Calculations on Mg8Zn3SnTe12 in P1, #1 with r2SCAN+rVV10 yield a density of 4.34 g/cm³, an energy above competing phases of 56 meV/atom and a cohesive energy of 3.00 eV/atom.
Calculations on W7MoS16 in P-6m2 with HSE06+D3 yield a density of 7.84 g/cm³ and an energy above competing phases of -1 meV/atom.
With r²SCAN, we obtain for Ba7Mo4O19 in C2/m, #12 a density of 6.16 g/cm³, an energy above competing phases of 4 meV/atom and a cohesive energy of 5.83 eV/atom.
Calculations on NbSiO4 in I41/amd with r²SCAN yield a density of 4.80 g/cm³, an energy above competing phases of 101 meV/atom and a cohesive energy of 6.55 eV/atom.
With r2SCAN+rVV10, we obtain for Sr2SiSe4 in Ama2 a density of 4.35 g/cm³, an energy above competing phases of 10 meV/atom and a cohesive energy of 4.39 eV/atom.
With r²SCAN, we obtain for Zr4Au3 in I4/mmm, #139 a density of 11.08 g/cm³, an energy above competing phases of 21 meV/atom, a cohesive energy of 5.23 eV/atom and a states at Fermi level of 0.45 per eV per atom.
With r2SCAN+rVV10, we obtain for famatinite-type In3GaAs4 a density of 5.57 g/cm³, an energy above competing phases of 8 meV/atom and a cohesive energy of 3.27 eV/atom.
Calculations on Hf2Ta2Al3 in P6/mmm with r²SCAN yield a density of 10.72 g/cm³, an energy above competing phases of -11 meV/atom, a cohesive energy of 6.05 eV/atom and a states at Fermi level of 0.47 per eV per atom.
With r²SCAN, we obtain for RuAuBe2 in Fm-3m, #225 a density of 11.62 g/cm³, an energy above competing phases of 57 meV/atom, a cohesive energy of 4.60 eV/atom and a states at Fermi level of 0.25 per eV per atom.
Calculations on Y2GeO2 in I4/mmm, #139 with r²SCAN yield a density of 4.96 g/cm³, an energy above competing phases of 188 meV/atom, a cohesive energy of 6.23 eV/atom and a states at Fermi level of 0.34 per eV per atom.
Calculations on Ba24Cr7WO48 in Cm, #8 with r²SCAN yield a density of 4.71 g/cm³, an energy above competing phases of 33 meV/atom and a cohesive energy of 5.38 eV/atom.
With r2SCAN+rVV10, we obtain for Cu2SiTe2Se in Imm2, #44 a density of 5.68 g/cm³, an energy above competing phases of 65 meV/atom, a cohesive energy of 3.61 eV/atom and a states at Fermi level of 0.15 per eV per atom.
Calculations on Mg5NbRh6 in Cmmm, #65 with r²SCAN yield a density of 7.73 g/cm³, an energy above competing phases of -21 meV/atom, a cohesive energy of 4.55 eV/atom and a states at Fermi level of 0.39 per eV per atom.
With r²SCAN, we obtain for Sr24YIr7O48 in P-1, #2 a density of 6.23 g/cm³, an energy above competing phases of 32 meV/atom, a cohesive energy of 5.25 eV/atom and a states at Fermi level of 0.17 per eV per atom.
Calculations on LiAg23S8F8 in P1, #1 with r²SCAN yield a density of 6.77 g/cm³, an energy above competing phases of 22 meV/atom and a cohesive energy of 3.09 eV/atom.
With r2SCAN+rVV10, we obtain for BiGa3Te2 in I4/mmm a density of 7.42 g/cm³, an energy above competing phases of 162 meV/atom, a cohesive energy of 2.89 eV/atom and a states at Fermi level of 0.34 per eV per atom.